DFT-PBEsol gives a (10$\bar{1}$2)-oriented surface of hexagonal Pb$_{3}$CuCa$_{5}$ (space group P6$_{3}$/mcm, hexagonal) a surface energy of 0.63 J/m2.
DFT (r2SCAN) predicts that a (001)-oriented surface of orthorhombic SnScCuS$_{3}$ (space group Pnma, orthorhombic) has a surface energy of 0.17 J/m2.
DFT (r2SCAN) gives the (70-71) surface of Ag6Cd (space group R-3) a surface energy of 0.96 J/m2.
r2SCAN+rVV10 predicts that a (01$\bar{1}$2)-oriented surface of trigonal Hg$_{4}$Se$_{3}$S (space group P3$_{2}$21, trigonal) has a surface energy of 0.59 J/m2.